* V2B3 (Cmcm): GGA-PBE formation enthalpy -0.81 eV atom⁻¹ [experiment: formation enthalpy = -345.18 kJ/mol, or -0.71551 eV/atom (298 K)]
* CdInGaTe4 (I-4, no. 82): r2SCAN+rVV10 formation enthalpy -0.46 eV atom⁻¹
* TiFe2SiB (Cmcm): r²SCAN formation enthalpy -0.23 eV atom⁻¹
* Ag2PdO2 (Cmmm): HSE formation enthalpy -0.23 eV atom⁻¹
* NaHf2N3 (Cmc2_1, no. 36): GGA-PBE formation enthalpy -1.27 eV atom⁻¹
* Cu2WO4 (C2/c): r2SCAN+rVV10 formation enthalpy -1.52 eV atom⁻¹
* Tl2MgNiCl6 (P-3m1): r2SCAN+rVV10 formation enthalpy -1.50 eV atom⁻¹
* LaYSb (I4/mmm, no. 139), no spin: r²SCAN formation enthalpy -1.01 eV atom⁻¹
* NaRh6AlSi3 (P-6m2): r²SCAN formation enthalpy -0.71 eV atom⁻¹
* TlTaCl6 (P312): GGA-PBE formation enthalpy -1.35 eV atom⁻¹
* PbEu3S4 (Cmmm, no. 65): r2SCAN+rVV10 formation enthalpy -2.02 eV atom⁻¹
* Li2Sr4Mg6N7 (P3m1, no. 156): r2SCAN+rVV10 formation enthalpy -0.81 eV atom⁻¹
* Tl2HgSe4 (I-42d, no. 122): r2SCAN+rVV10 formation enthalpy -0.17 eV atom⁻¹
* AgI8Br (C2, no. 5): r2SCAN+rVV10 formation enthalpy -0.08 eV atom⁻¹
* BaPdTe (P6_3/mmc, no. 194): GGA-PBE formation enthalpy -1.21 eV atom⁻¹
* Tm2WO6 (P42/mnm): GGA-PBE formation enthalpy -3.02 eV atom⁻¹
* Ba2B5O9Cl (Cc, no. 9): r²SCAN formation enthalpy -2.83 eV atom⁻¹
* Mn3Co5Al2 (I4/m): r²SCAN formation enthalpy -0.31 eV atom⁻¹
* mercury tungstate (HgWO4) (C2/c, no. 15): GGA-PBEsol formation enthalpy -1.59 eV atom⁻¹ [experiment: formation enthalpy = -937 kJ/mol (298 K)]
* U2AsP (R-3m, no. 166): GGA-PBE formation enthalpy -0.86 eV atom⁻¹
* PbBiO2Cl (Cmcm, no. 63): GGA-PBE formation enthalpy -1.27 eV atom⁻¹
* ReTcO5Cl (P4/nmm): r2SCAN+rVV10 formation enthalpy -1.52 eV atom⁻¹
* AlRuO4 (C2/m, no. 12): r2SCAN+rVV10 formation enthalpy -2.02 eV atom⁻¹
* Cs3CuBr2F3 (C2/m): r²SCAN formation enthalpy -2.16 eV atom⁻¹